First-principles data

With r2SCAN+rVV10, we obtain for hexagonal InAl3Te4 in P63mc (at 600 kelvin) a frequency at 50% cumulative lattice thermal conductivity of 52 cm^-1 and a frequency at 90% cumulative lattice thermal conductivity of 87 cm^-1.
Calculations on Cu2CdSiSeS3 in Cm with r2SCAN+SOC (remark: The undoped crystal's own electrons and holes change the coefficient by 10 μV/K or more up to 10¹⁸ per cm³ at 900 K, and the second set's often at heavier doping and lower temperature too. Those values hang on the gap, and on giving electrons and holes the same relaxation time. r2SCAN usually makes a gap too narrow. HSE06 gives these bands a gap of 2.08 eV) yield a S_undoped(900 K) of -482 μV/K.
Calculations on monoclinic FeAu3O6 in C2/m with r2SCAN+U yield a maximum phonon frequency of 745 cm^-1, a first moment of the normalized phonon density of states of 357 cm^-1, a Θ_D from the first moment of the phonon DOS of 686 K, a largest phonon band gap of 164 cm^-1, a phonon zero-point energy E_ZP of 66.5 meV per atom and a specific heat c_v at 298 K of 0.254 J/(g K).
With r2SCAN, we obtain for monoclinic Ba2Ho(BO3)2Cl in P21/m an E_f of -3.21 eV/atom.
Calculations on the Al 2p core level of V5Mo4Al in P4/mmm (reference: aluminium, in space group 225) with r2SCAN yield a XPS binding energy referenced to E_F of 71.66 eV, a core-electron binding energy shift (ΔCEBE) of -1.04 eV, an initial-state contribution to the core-level shift of -1.33 eV and a screening contribution to ΔE_B of 0.30 eV.
With r2SCAN, we obtain for the 2p core orbital of iron in hexagonal Zr2Fe3Ge in P63/mmc (reference: LaFePO, in space group 129) a XPS binding energy referenced to E_F of 707.23 eV, a core-electron binding energy shift (ΔCEBE) of 0.43 eV, an initial-state contribution to the core-level shift of 0.32 eV and a screening contribution to ΔE_B of 0.12 eV.
With r2SCAN, we obtain for tetragonal BeZnSn2As4 in I-4 (remark: signs depend on the cell's orientation) a NLO coefficient d14 of 88.8 pm/V and a NLO coefficient d31 of -21.3 pm/V.
Calculations on monoclinic BaSe2O5 in P21/c with r2SCAN yield an RMS atomic displacement (Ba, a axis, 298 K) of 0.101 Å, an rms displacement of Ba along the b axis at 298 K of 0.107 Å, a Ba c-axis RMS displacement at 298 K of 0.106 Å, an RMS atomic displacement (Se, a axis, 298 K) of 0.095 Å, an rms displacement of Se along the b axis at 298 K of 0.104 Å and a Se c-axis RMS displacement at 298 K of 0.106 Å.
With r2SCAN, we obtain for bertrandite Be4Si2O7(OH)2 an E_f of -2.67 eV/atom.
Calculations on valence-band holes in monoclinic Na5NpO6 in C2/m with r2SCAN+SOC (remark: The undoped crystal's own electrons and holes change the coefficient by 10 μV/K or more up to 10¹⁹ per cm³ at 900 K, and the second set's often at heavier doping and lower temperature too. Those values hang on the gap, and on giving electrons and holes the same relaxation time. r2SCAN usually makes a gap too narrow. HSE06 gives these bands a gap of 2.94 eV; The holes are so heavy that they may hop rather than move in bands, which the calculation assumes) yield a thermopower S with 1e+18 carriers/cm³ at 900 K of 737 μV/K, a thermopower S with 1e+19 carriers/cm³ at 900 K of 660 μV/K, a thermopower S with 1e+20 carriers/cm³ at 900 K of 473 μV/K and a thermopower S with 1e+21 carriers/cm³ at 900 K of 273 μV/K.
With r2SCAN+U, we obtain for trigonal Ba3MnSb2O9 in P-3m1 (at 300 kelvin) a wavenumber below which modes carry 50% of the heat in a polycrystal with 100 nm grains of 80 cm^-1 and a wavenumber below which modes carry 90% of the heat in a polycrystal with 100 nm grains of 301 cm^-1.
Calculations on monoclinic Ba3HfV2O9 in C2 (at 600 kelvin) with r2SCAN+U yield a κ_lat of 2.8 W/m-K, a lattice thermal conductivity κ_l in the absence of isotopic disorder of 2.8 W/m-K, a phonon thermal conductivity for a grain size of 100 nm of 2.3 W/m-K, a lattice component of thermal diffusivity of 0.93 mm²/s, a volumetric heat capacity at constant volume of 2.96 MJ/(m³ K) and an anharmonic phonon line width in % of frequency (heat-capacity-weighted average) of 5.0.
Calculations on orthorhombic K3Y(BO3)2 in Pnnm with r2SCAN yield a Fröhlich α (electrons) of 3.28, a binding energy of the electron polaron of 186 meV, a polaron effective mass m*_p (electron) of 1.2 m_0, a Fröhlich electron-phonon coupling parameter for holes of 6.85 and a ⟨ħω_LO⟩ of 53 meV.
Calculations on tetragonal SnSe2 in I-42d (at 600 kelvin) with r2SCAN+rVV10 yield a lattice thermal conductivity along the a axis of 0.53 W/m-K, a lattice thermal conductivity κ_l in the b direction of 0.53 W/m-K and a lattice thermal conductivity along the c axis of 0.90 W/m-K.
With r2SCAN+U, we obtain for triclinic TiTaV2O6 in P1 (at 300 kelvin) a frequency at 50% cumulative lattice thermal conductivity of 63 cm^-1 and a frequency at 90% cumulative lattice thermal conductivity of 166 cm^-1.
With r2SCAN, we obtain for Mg3HgO4 in Pmn21 (at 300 K) a κ_lat of 11 W/m-K, a lattice thermal conductivity κ_l in the absence of isotopic disorder of 11 W/m-K, a phonon thermal conductivity for a grain size of 100 nm of 6.4 W/m-K, a lattice component of thermal diffusivity of 4.5 mm²/s, a volumetric heat capacity at constant volume of 2.44 MJ/(m³ K) and an anharmonic phonon line width in % of frequency (heat-capacity-weighted average) of 1.1.